Task: estimate the r2SCAN result for La2MgCoAl (P4/mmm).
Answer: real part ε1 of the complex permittivity for 633 nm light -6.1 and imaginary dielectric function ε2(633 nm) 15

Task: estimate the r2SCAN result for Ni5AlB2 (Immm).
Answer: real part ε1 of the complex permittivity for 633 nm light -6.5 and imaginary dielectric function ε2(633 nm) 16

Q: What does r2SCAN give for Y3Pd2Pt (P2_1/m)?
A: The real part ε1 of the complex permittivity for 633 nm light is -1.5 and the imaginary dielectric function ε2(633 nm) is 15.

Q: What does r2SCAN give for LaMgAg (P-62m)?
A: The real part ε1 of the complex permittivity for 633 nm light is -9.0 and the imaginary dielectric function ε2(633 nm) is 14.

Task: estimate the r2SCAN+rVV10 result for La3P2 (P-3m1).
Answer: real part ε1 of the complex permittivity for 633 nm light 3.9 and imaginary dielectric function ε2(633 nm) 3.6

Task: estimate the r2SCAN result for Ca3MgGa (Pm-3m).
Answer: real part ε1 of the complex permittivity for 633 nm light -6.4 and imaginary dielectric function ε2(633 nm) 6.2

Q: What does r2SCAN give for Ti3MoC4 (R-3m)?
A: The real part ε1 of the complex permittivity for 633 nm light is 6.6 and the imaginary dielectric function ε2(633 nm) is 14.

Task: estimate the r2SCAN result for Na4P3 (Cmcm).
Answer: real part ε1 of the complex permittivity for 633 nm light 4.2 and imaginary dielectric function ε2(633 nm) 2.4

Task: estimate the r2SCAN result for PtAg4Au (C2/m).
Answer: real part ε1 of the complex permittivity for 633 nm light -9.0 and imaginary dielectric function ε2(633 nm) 11

Q: What does r2SCAN give for Ba2AgIn3Ge4 (P-4m2)?
A: The real part ε1 of the complex permittivity for 633 nm light is 4.4 and the imaginary dielectric function ε2(633 nm) is 23.

Task: estimate the r2SCAN result for Ti2Ni3CuAl2 (P3m1).
Answer: real part ε1 of the complex permittivity for 633 nm light 10 and imaginary dielectric function ε2(633 nm) 30

Task: estimate the r2SCAN result for Zr2MoAl (P4/mmm).
Answer: real part ε1 of the complex permittivity for 633 nm light 9.4 and imaginary dielectric function ε2(633 nm) 23